alpha-quartz silicon(IV) oxide, Hf atom occupying a Si lattice site complexed with an As atom occupying a Si lattice site (Hf_Si–As_Si), charge +1, atom: As with 4 O at 1.67 to 1.68 Å, part of the defect by r2SCAN ΔSCF (remark: such values missed their lab check) -> As 3d core-level shift with respect to As_Si in the +1 charge state -0.33 eV, initial-state component of the As 3d XPS chemical shift, referenced to arsenic substituting for silicon in the +1 charge state -0.29 eV, final-state contribution to the As 3d core-level shift relative to As on the Si site in charge state +1 -0.04 eV
gallium monoarsenide, missing As atom complexed with a N atom occupying an As lattice site (v_As–N_As), charge +1, atom: As with 4 Ga at 2.45 to 2.51 Å, 3.9 Å from the defect by PBEsol ΔSCF on r2SCAN geometries (remark: such values missed their lab check; one k-point can split like atoms by about 0.3 eV) -> As 3d core-level binding energy shift from the defect-free crystal 0.36 eV